crystal & system & method & remark & highest harmonic wavenumber of the defect's atoms, with the host held [cm-1] & Bader charge of that F [e] \\
\hline
F occupying the oxygen site in amorphous 2:1:3 In-Ga-Zn oxide & charge +1 state, F in the fluoride configuration, nearest neighbours Zn (2.04 Å), Zn (2.12 Å), In (2.19 Å) & DFT-r2SCAN & a learned potential made the glass & 370 & -0.80 \\